Pd5SnSb (P4/mmm) by r2SCAN meta-GGA → plasma energy ħω_p 4.40 eV, vF,rms 5.84 ×10⁵ m/s, ρλ 15.8 ×10⁻¹⁶ Ω m², lowest plasma frequency ωp 4.17 eV, maximum plasma energy ħω_p 4.83 eV, ρλ along the most favorable axis 14.0 ×10⁻¹⁶ Ω m²
Ge5SbTe4 (I4/mmm) by r2SCAN+rVV10 → plasma energy ħω_p 3.77 eV, vF,rms 6.26 ×10⁵ m/s, ρλ 25.2 ×10⁻¹⁶ Ω m², lowest plasma frequency ωp 2.87 eV, maximum plasma energy ħω_p 4.15 eV, ρλ along the most favorable axis 21.8 ×10⁻¹⁶ Ω m²
La5Sn2Sb2 (Cmce) by r2SCAN+rVV10 → plasma energy ħω_p 1.61 eV, vF,rms 2.15 ×10⁵ m/s, ρλ 44.0 ×10⁻¹⁶ Ω m², lowest plasma frequency ωp 1.31 eV, maximum plasma energy ħω_p 1.81 eV, ρλ along the most favorable axis 36.6 ×10⁻¹⁶ Ω m²
TiV2W (P4/mmm) by r2SCAN meta-GGA → plasma energy ħω_p 5.82 eV, vF,rms 4.90 ×10⁵ m/s, ρλ 7.63 ×10⁻¹⁶ Ω m², lowest plasma frequency ωp 5.71 eV, maximum plasma energy ħω_p 6.03 eV, ρλ along the most favorable axis 7.01 ×10⁻¹⁶ Ω m²
CrCoNi6 (Amm2) by r2SCAN meta-GGA → plasma energy ħω_p 4.06 eV, vF,rms 2.64 ×10⁵ m/s, ρλ 9.66 ×10⁻¹⁶ Ω m², lowest plasma frequency ωp 3.79 eV, maximum plasma energy ħω_p 4.30 eV, ρλ along the most favorable axis 8.58 ×10⁻¹⁶ Ω m²
Ti5GeSb2 (I4/mcm) by r2SCAN meta-GGA → plasma energy ħω_p 2.33 eV, vF,rms 2.12 ×10⁵ m/s, ρλ 21.2 ×10⁻¹⁶ Ω m², lowest plasma frequency ωp 1.90 eV, maximum plasma energy ħω_p 3.01 eV, ρλ along the most favorable axis 14.0 ×10⁻¹⁶ Ω m²
NiAs-type ZrTe (P63/mmc) by r2SCAN meta-GGA → plasma energy ħω_p 2.76 eV, vF,rms 4.26 ×10⁵ m/s, ρλ 32.2 ×10⁻¹⁶ Ω m², lowest plasma frequency ωp 2.74 eV, maximum plasma energy ħω_p 2.80 eV, ρλ along the most favorable axis 32.1 ×10⁻¹⁶ Ω m²
TiRuSb (Pnma) by r2SCAN meta-GGA → plasma energy ħω_p 2.68 eV, vF,rms 2.68 ×10⁵ m/s, ρλ 20.1 ×10⁻¹⁶ Ω m², lowest plasma frequency ωp 2.54 eV, maximum plasma energy ħω_p 2.83 eV, ρλ along the most favorable axis 19.7 ×10⁻¹⁶ Ω m²
V6W5Al (Immm) by r2SCAN meta-GGA → plasma energy ħω_p 4.06 eV, vF,rms 3.61 ×10⁵ m/s, ρλ 11.6 ×10⁻¹⁶ Ω m², lowest plasma frequency ωp 3.70 eV, maximum plasma energy ħω_p 4.36 eV, ρλ along the most favorable axis 9.63 ×10⁻¹⁶ Ω m²
MoSi2-type Ti2Pd (I4/mmm) by r2SCAN meta-GGA → plasma energy ħω_p 4.60 eV, vF,rms 4.74 ×10⁵ m/s, ρλ 11.2 ×10⁻¹⁶ Ω m², lowest plasma frequency ωp 3.98 eV, maximum plasma energy ħω_p 4.88 eV, ρλ along the most favorable axis 10.1 ×10⁻¹⁶ Ω m²
Ta2Mo (Cmcm) by r2SCAN meta-GGA → plasma energy ħω_p 6.51 eV, vF,rms 6.08 ×10⁵ m/s, ρλ 7.51 ×10⁻¹⁶ Ω m², lowest plasma frequency ωp 5.31 eV, maximum plasma energy ħω_p 7.59 eV, ρλ along the most favorable axis 5.57 ×10⁻¹⁶ Ω m²
HfZr3Mo8 (R3m) by r2SCAN meta-GGA → plasma energy ħω_p 4.90 eV, vF,rms 5.83 ×10⁵ m/s, ρλ 12.7 ×10⁻¹⁶ Ω m², lowest plasma frequency ωp 4.63 eV, maximum plasma energy ħω_p 5.03 eV, ρλ along the most favorable axis 12.1 ×10⁻¹⁶ Ω m²
LaNiAl6 (P4/mmm) by r2SCAN meta-GGA → plasma energy ħω_p 4.21 eV, vF,rms 7.83 ×10⁵ m/s, ρλ 23.2 ×10⁻¹⁶ Ω m², lowest plasma frequency ωp 3.59 eV, maximum plasma energy ħω_p 4.49 eV, ρλ along the most favorable axis 21.6 ×10⁻¹⁶ Ω m²
Bi12SbO20 (I23) by r2SCAN meta-GGA → plasma energy ħω_p 1.47 eV, vF,rms 2.41 ×10⁵ m/s, ρλ 58.5 ×10⁻¹⁶ Ω m²
Ag3IrBr7 (Cm) by r2SCAN+rVV10 → plasma energy ħω_p 0.40 eV, vF,rms 0.88 ×10⁵ m/s, ρλ 292 ×10⁻¹⁶ Ω m², lowest plasma frequency ωp 0.26 eV, maximum plasma energy ħω_p 0.48 eV, ρλ along the most favorable axis 231 ×10⁻¹⁶ Ω m²
Ni6Pt2Sb (P-1) by r2SCAN meta-GGA → plasma energy ħω_p 4.26 eV, vF,rms 2.98 ×10⁵ m/s, ρλ 9.87 ×10⁻¹⁶ Ω m², lowest plasma frequency ωp 3.71 eV, maximum plasma energy ħω_p 4.59 eV, ρλ along the most favorable axis 8.62 ×10⁻¹⁶ Ω m²
La6Mg5Al (Cmmm) by r2SCAN meta-GGA → plasma energy ħω_p 2.37 eV, vF,rms 2.54 ×10⁵ m/s, ρλ 24.7 ×10⁻¹⁶ Ω m², lowest plasma frequency ωp 1.99 eV, maximum plasma energy ħω_p 2.82 eV, ρλ along the most favorable axis 20.3 ×10⁻¹⁶ Ω m²
V4Al5 (C2/m) by r2SCAN meta-GGA → plasma energy ħω_p 1.67 eV, vF,rms 2.05 ×10⁵ m/s, ρλ 39.3 ×10⁻¹⁶ Ω m², lowest plasma frequency ωp 1.02 eV, maximum plasma energy ħω_p 2.17 eV, ρλ along the most favorable axis 27.9 ×10⁻¹⁶ Ω m²
ZrGa6Al (Cmmm) by r2SCAN meta-GGA → plasma energy ħω_p 6.05 eV, vF,rms 8.68 ×10⁵ m/s, ρλ 12.7 ×10⁻¹⁶ Ω m², lowest plasma frequency ωp 5.14 eV, maximum plasma energy ħω_p 6.70 eV, ρλ along the most favorable axis 10.4 ×10⁻¹⁶ Ω m²
Pd3Cu3Ag (P63/m) by r2SCAN meta-GGA → plasma energy ħω_p 4.66 eV, vF,rms 4.81 ×10⁵ m/s, ρλ 13.0 ×10⁻¹⁶ Ω m², lowest plasma frequency ωp 4.66 eV, maximum plasma energy ħω_p 4.67 eV, ρλ along the most favorable axis 11.4 ×10⁻¹⁶ Ω m²
Hf4FeNiP2 (Pm) by r2SCAN meta-GGA → plasma energy ħω_p 2.51 eV, vF,rms 2.78 ×10⁵ m/s, ρλ 23.8 ×10⁻¹⁶ Ω m², lowest plasma frequency ωp 1.53 eV, maximum plasma energy ħω_p 3.41 eV, ρλ along the most favorable axis 13.7 ×10⁻¹⁶ Ω m²
Sc2Pd4In3 (P-3m1) by r2SCAN meta-GGA → plasma energy ħω_p 4.41 eV, vF,rms 5.65 ×10⁵ m/s, ρλ 15.3 ×10⁻¹⁶ Ω m², lowest plasma frequency ωp 3.46 eV, maximum plasma energy ħω_p 4.81 eV, ρλ along the most favorable axis 13.0 ×10⁻¹⁶ Ω m²
V7C3 (Pnma) by r2SCAN meta-GGA → plasma energy ħω_p 1.84 eV, vF,rms 1.50 ×10⁵ m/s, ρλ 23.4 ×10⁻¹⁶ Ω m², lowest plasma frequency ωp 1.74 eV, maximum plasma energy ħω_p 1.98 eV, ρλ along the most favorable axis 21.0 ×10⁻¹⁶ Ω m²
Na3InPu3Se8 (R-3m) by r2SCAN+rVV10 → plasma energy ħω_p 0.28 eV, vF,rms 0.36 ×10⁵ m/s, ρλ 310 ×10⁻¹⁶ Ω m², lowest plasma frequency ωp 0.04 eV, maximum plasma energy ħω_p 0.35 eV, ρλ along the most favorable axis 215 ×10⁻¹⁶ Ω m²
Zr2Be2Zn (Cmmm) by r2SCAN meta-GGA → plasma energy ħω_p 3.83 eV, vF,rms 4.22 ×10⁵ m/s, ρλ 14.5 ×10⁻¹⁶ Ω m², lowest plasma frequency ωp 3.67 eV, maximum plasma energy ħω_p 4.02 eV, ρλ along the most favorable axis 13.8 ×10⁻¹⁶ Ω m²
VFeRhZn (F-43m) by r2SCAN meta-GGA → plasma energy ħω_p 2.04 eV, vF,rms 2.03 ×10⁵ m/s, ρλ 26.4 ×10⁻¹⁶ Ω m²
KIrP (P4/nmm) by r2SCAN+rVV10 → plasma energy ħω_p 3.07 eV, vF,rms 4.55 ×10⁵ m/s, ρλ 24.8 ×10⁻¹⁶ Ω m², lowest plasma frequency ωp 0.89 eV, maximum plasma energy ħω_p 3.71 eV, ρλ along the most favorable axis 17.1 ×10⁻¹⁶ Ω m²
Nb4ZnC2As (P-6m2) by r2SCAN meta-GGA → plasma energy ħω_p 3.17 eV, vF,rms 4.11 ×10⁵ m/s, ρλ 21.3 ×10⁻¹⁶ Ω m², lowest plasma frequency ωp 3.14 eV, maximum plasma energy ħω_p 3.24 eV, ρλ along the most favorable axis 20.5 ×10⁻¹⁶ Ω m²
Ta12O29 (C2/m) by r2SCAN meta-GGA → plasma energy ħω_p 1.31 eV, vF,rms 1.98 ×10⁵ m/s, ρλ 65.1 ×10⁻¹⁶ Ω m², lowest plasma frequency ωp 0.75 eV, maximum plasma energy ħω_p 1.85 eV, ρλ along the most favorable axis 39.8 ×10⁻¹⁶ Ω m²
ErAgPb (P-62m) by r2SCAN meta-GGA → plasma energy ħω_p 1.45 eV, vF,rms 3.96 ×10⁵ m/s, ρλ 96.2 ×10⁻¹⁶ Ω m², lowest plasma frequency ωp 1.20 eV, maximum plasma energy ħω_p 1.85 eV, ρλ along the most favorable axis 62.6 ×10⁻¹⁶ Ω m²
Y2Cu4AgGa3 (P-4m2) by r2SCAN meta-GGA → plasma energy ħω_p 5.19 eV, vF,rms 5.76 ×10⁵ m/s, ρλ 11.0 ×10⁻¹⁶ Ω m², lowest plasma frequency ωp 3.67 eV, maximum plasma energy ħω_p 5.81 eV, ρλ along the most favorable axis 8.73 ×10⁻¹⁶ Ω m²
Hf2Ge (I4/mcm) by r2SCAN meta-GGA → plasma energy ħω_p 3.68 eV, vF,rms 5.02 ×10⁵ m/s, ρλ 19.8 ×10⁻¹⁶ Ω m², lowest plasma frequency ωp 2.88 eV, maximum plasma energy ħω_p 4.90 eV, ρλ along the most favorable axis 11.7 ×10⁻¹⁶ Ω m²